DFT results

- tetragonal ScAuGaAl$_4$ (P4/mmm): PET-MAD-S 1.6 (machine-learned potential) heat of formation -0.37 eV/atom
- tetragonal Be$_2$PbSiP$_4$ (I-4): DFT-PBEsol heat of formation -0.18 eV/atom
- SrGa5 (P6/mmm): MACE-MPA-0 (machine-learned potential) heat of formation -0.28 eV/atom
- monoclinic SnGeSeTe (P2$_1$/m): DFT (LDA) heat of formation -0.16 eV/atom